Simulation summary

| crystal | symmetry | case | functional | remark | result |
|---|---|---|---|---|---|
| amorphous In-Zn-O with In:Zn = 5:1 | - | O atom (neighbours In at 2.10 Å (which has 5 O), In at 2.11 Å (5 O), In at 2.14 Å (5 O); 1.68 Å from the defect) at an O vacancy (charge +2; the missing O was bonded to 3 In and 1 Zn; nearest metals In at 2.2 Å, In at 2.3 Å, Zn at 2.7 Å, In at 2.7 Å and In at 3.4 Å), broadening width 1 eV, energies corrected to reproduce the experimental peak in ZnO | r2SCAN with half a core hole | not checked against measurements; a learned potential made the glass | peak absorption cross section at the oxygen K edge (1st peak out of 3) 1.02 Mb; O K-edge XAS intensity at the top of peak 2 of 3 (as a cross section) 0.92 Mb; σ_peak (O K-edge XAS, peak 3 of 3) 0.46 Mb |
| Mg3CdTe4 | P-43m, No. 215 | boron atom occupying a tellurium lattice site, alloy with an ordered atomic arrangement | DD-RSH-CAM | spin-orbit coupling matters here, and is left out | (2-/-) charge transition level above the VBM 2.66 eV; (2-/-) charge transition level below the CBM 0.69 eV |
| zinc-blende CdTe | - | pair made of a missing cadmium atom and the hydrogen interstitial, charge +1, atom: Te with 3 Cd at 2.77 to 2.80 Å, 2.6 Å from the defect | HSE06 ΔSCF on r2SCAN geometries | such values missed their lab check, which had only other elements | Te 3d core-level shift relative to the perfect crystal -0.25 eV |
| amorphous In-Ga-O with In:Ga = 3:1 | - | O atom (bonded to 4 In at 2.07 to 2.35 Å), sample 7, generated by quenching, no defect introduced | LAK on r2SCAN geometries | such values missed their lab check; a learned potential made the glass | electric quadrupole coupling constant C_Q of the O-17 nucleus 1.81 MHz |
| Si0.5Ge0.5(100)-(2×1) with one H on each dimer atom, then O added at 13.1 per nm² | - | recoil ejection of OH from the surface, 1.22 nm² cell, 0 K, one simulation of a 7.268 eV kick along the outward normal to the whole OH unit, which is anchored by 1 O-Si bond and whose O sits 0.26 Å below the top atom | r2SCAN molecular dynamics | - | potential energy change at 6.23 fs 1.88 eV; potential energy change at 13.83 fs 3.84 eV; potential energy change at 22.8 fs 5.10 eV; potential energy change at 34.8 fs 5.67 eV; potential energy change at 49.8 fs 5.84 eV; potential energy change at 66.3 fs 6.15 eV |
| HfO2 (polar orthorhombic Pca2₁) doped with Y on 12.5% of the cation sublattice and charge-balanced by vacancies on 3.12% of O sites | - | (111) film, biaxial strain ε = +2%, one Hf28Y4O62 quasirandom cell, lowest-lying unconstrained +P to −P path found, 32 f.u. | GGA-PBEsol | not checked against measurements | ΔEsw (switching barrier) 27.7 meV per formula unit |
| amorphous In-Ga-O with In:Ga = 1:1 | - | O vacancy holding one H (charge 0; as H on metal; the missing O was bonded to 2 In and 1 Ga; nearest metals Ga at 2.0 Å, In at 2.0 Å, In at 2.1 Å, In at 3.7 Å and Ga at 3.7 Å) | HSE06 on r2SCAN geometries | not checked against measurements; a learned potential made the glass; it may ionize in a larger cell; this form is never the stable one in HSE06 | RMS field spread σB of the whole In, Ga and H EPR hyperfine pattern about its center of gravity 122.8 mT; standard deviation of the full EPR spectrum due to In, Ga and H hyperfine splittings excluding the largest-contributing nucleus 27.9 mT; normalized participation ratio of the spin density (~180-atom cell) 0.023 |
| rutile TiO2 with 1 Er for Ti and 1 Ta for Ti in 16 formula units | - | lowest arrangement found, stress-free, space group Cm, the ideal rutile cell's axes a ≤ b | r2SCAN+rVV10 | this method missed its lab check; the rutile cell can't hold a distortion that may lower it; functionals disagree on how polar it is; the cell is polar, so this may be a frozen ferroelectric's response; undoped rutile TiO2 comes out much too soft | soft TO mode frequency for E ∥ a 27 cm⁻¹; ω_soft (E ∥ b) 27 cm⁻¹; polar soft-mode frequency ωSM along c 76 cm⁻¹; soft-mode fraction of the ionic dielectric tensor component ε_ion,aa 0.47; soft-mode share of the b-axis lattice permittivity 0.47; relative weight of the soft mode in the phonon part of the permittivity (E ∥ c) 0.31 |
| InAlP2 (P-4m2) with Se replacing 6.25% of the P atoms, i.e. 1.4×10²¹ Se atoms per cm³ | - | ordered-alloy model without spin-orbit coupling, periodic arrangement of neutral dopant atoms, undoped bulk r2SCAN cell dimensions | LAK on r2SCAN geometries | not checked against measurements | Fermi level relative to the conduction band minimum in the rigid-band model of the undoped host with the same number of electrons 0.358 eV; Fermi-level DOS of the undoped crystal in the rigid-band approximation (RBA) at the same electron density n 7.4e+21 per eV per cm³ |
| amorphous Ga-Zn-O with Ga:Zn = 5:1 | - | O atom (bonded to 2 Ga and 1 Zn at 1.83 to 1.94 Å), sample 7, generated by quenching, no defect introduced | r2SCAN with semicore states | such values missed their lab check; a learned potential made the glass | electric quadrupole coupling constant C_Q of the O-17 nucleus 6.52 MHz |
| unmodified MgO (100) surface | - | ordered monolayer of the thiol C18H38S (R-SH → RS* + H*, R = octadecyl, H* on a surface anion), 3.79 molecules/nm², 1 per cell | rev-vdW-DF2 | this kind of calculation missed its lab check; such changes were mostly too negative; protons moved, so the layer isn't quite the equation's product | ΔΦ (vacuum level shift, no band bending) -0.97 eV |
| H-Si(100) surface (2×1, 1 H on each dimer atom) | - | etch step F2(g) → F (on a further Si) + F (on the site's neighbour Si), with none of the surface's bonds parted (the first reaction of F2 near the Si-Si back bond of (*Si)2(*SiH)SiH; doped with P; P in place of a subsurface Si, two bonds from the site), 1.18 nm² surface cell | rev-vdW-DF2//r2SCAN+rVV10 | not checked against measurements; a state is metallic, and so sensitive to the k-mesh; for very heavy doping, and the dopant's effect is uncertain by about 0.1 eV | product energy minus the sum of the isolated reactant energies -5.23 eV |
| shorted MIM capacitor with a wurtzite Al0.67Sc0.33N(0001) dielectric and Mo(110) electrodes | - | 8 cation planes thick, ordered alloy with zigzag chains of the rarer cation, bcc Mo strained to fit the film, abrupt single-domain model, with 1/3 N removed and 1/3 O added for each outermost cation at its top interface, polarized toward the top interface | HSE06 band edges on the r2SCAN+rVV10 line-up | this method missed its lab check | n-type SBH (polarization away from the interface) 1.35 eV; electron Schottky barrier height with polarization pointing toward the interface 1.20 eV; hole Schottky barrier height with polarization pointing away from the interface 2.84 eV; hole Schottky barrier height with polarization pointing toward the interface 2.99 eV |
| 4H-SiC | P63mc, No. 186 | pair made of an oxygen atom occupying a carbon lattice site and a sulfur atom occupying a carbon lattice site, ground-state structure at each charge state q | r²SCAN | its two charges lie on unlike sites or axes; not checked against measurements | (+/2+) charge transition level above the VBM 2.13 eV; pressure coefficient of the (+2/+1) charge transition level with respect to the valence band edge 5 meV/GPa; d[EC − ε(+2/+1)]/dP -3 meV/GPa |
| layered hexagonal GaN alloyed with Ca and Nb (25% and 12.5% of the cation sublattice, respectively), flat layers imposed | - | zero external stress, random alloy modelled by one Ga30Ca12Nb6N48 SQS | r2SCAN+rVV10 | - | cell volume per cation 25.06 Å³; c-to-a ratio 1.303 |
| monoclinic Ga2O3 | - | pair made of an iron atom occupying a gallium lattice site and the hydrogen interstitial, ground-state structure at each charge state q | DD-r2SCAN | the supercell may bias an open shell's anisotropy; not checked against measurements | sensitivity of the defect formation energy to biaxial tensile strain in the (001) plane, charge state +1, electron chemical potential at the VBM -59 meV/%; strain sensitivity of the charged-state formation energy at the VBM, q = +1, uniaxial tensile stress along [100], signed per unit tensile strain -20 meV/% |
| wet-etch step cleaving the Ge-H bond of GeH2(SiH3)-H (SiGe cluster model) with HF and H3O⁺ in water | - | adduct-free direct pathway, 1 M etchant as a preformed complex, 3 added explicit waters | ωB97M-V/C-PCM//B3LYP-D4 | this method missed its lab check; the change with temperature is unreliable; ωB97M-V's barriers for Ge and SiGe are far above those from measured etch rates | log10 of the Eyring rate constant per bond (s⁻¹) at 80 °C and 1 M preassociated etchant -9.6 |
| amorphous indium gallium zinc oxide with an atomic ratio of In:Ga:Zn = 2:3:1 | - | H atom (neighbours Ga at 1.82 Å (which has 4 O), In at 1.87 Å (5 O); nearest O at 2.50 and 2.65 Å) at an O vacancy holding one H (charge 0; as H on metal; the missing O was bonded to 1 In and 2 Ga; nearest metals Ga at 1.7 Å, In at 2.2 Å, Ga at 2.4 Å, Ga at 3.4 Å and Ga at 3.8 Å) | LAK on r2SCAN geometries | not checked against measurements; a learned potential made the glass; this form is never the stable one in HSE06 | isotropic hyperfine coupling a_iso(¹H) 17.8 MHz; principal value of A(¹H) with the smallest magnitude 16.6 MHz; principal hyperfine parameter Aii of ¹H (second largest in magnitude) 17.1 MHz; ¹H hyperfine coupling tensor principal component (largest in magnitude) 19.7 MHz |
| h-BN | P63/mmc | C on N's site next to Mg on B's site, at the measured lattice, charge +1, spin 1/2, about Cs symmetry, nucleus: N with 2 B at 1.44 Å and 1 Mg at 2.01 Å, with the most spin, mean of 2 alike | r2SCAN on HSE06 geometries | - | CQ(¹⁴N) 2.43 MHz; N↑ − N↓ in the atom's Voronoi cell 0.458 electrons |
| initially bare Mo(100), then modified (added F: 5.1 per nm²) | - | recoil ejection of Mo from the surface, kick along the outward normal to the Mo atom, which has 9 Mo-Mo and 1 Mo-F bonds to the surface and lies 1.48 Å below the highest atom, 0.79 nm² cell at 0 K, one trajectory after a recoil of 7.082 eV | r2SCAN molecular dynamics | - | magnetisation integrated within the Mo's atomic spheres at t = 178.55 fs 4.51 Bohr magnetons; magnetisation integrated within the Mo's atomic spheres at t = 230.73 fs 4.54 Bohr magnetons |
| the gas-phase dissociative electron attachment e⁻ + ReBr5 → ReBr4 + Br⁻ | - | - | CCSD(T)//ωB97X-D3(BJ) | not checked against measurements | thermodynamic threshold energy at 0 K -1.26 eV |
| Zr | P63/mmc, No. 194 | Ir_Zr at the prismatic ⟨a⟩ edge dislocation, 1/3⟨11-20⟩(1-100) slip system, line direction ξ = [0001], 1 defect per 10.2 Å of line length | RPBE on PBEsol geometries | the same calculation in r2SCAN missed its lab check in other metals | Eb to the dislocation, positive if attractive 1.37 eV |
| cubic Sc2O3 | Ia-3 | Ca on Sc's site next to a vacancy of Sc, in the lowest form on its migration path | GGA-PBEsol | the pair may not be bound; a rival form or path lies close; not checked against measurements | minimum principal component of the elastic dipole tensor, charge state -4, Fermi level at the valence band maximum (positive for expansion) 17.3 eV; P2 (principal elastic dipole components ordered P1 ≤ P2 ≤ P3, positive = expansive), q = -4, EF = E_VBM 19.8 eV; P1 in the -4 charge state for EF = Ev (elastic dipole principal values ordered P1 ≥ P2 ≥ P3, positive for dilatation of the crystal) 27.6 eV |
| zinc-blende GaAs | F-43m | interstitial Ir, charge +2, spin 1/2, about Cs symmetry, nucleus: As with 4 Ga at 2.45 to 2.46 Å, 6.19 Å from the atom with the most spin, mean of 2 alike | HSE | the isotropic part lacks core polarization; in a test radical the isotropic part was over 25% off the all-electron value | isotropic part of the ⁷⁵As hyperfine interaction 35.2 MHz; ⁷⁵As anisotropic hyperfine constant b (A∥ = a + 2b) 6.56 MHz |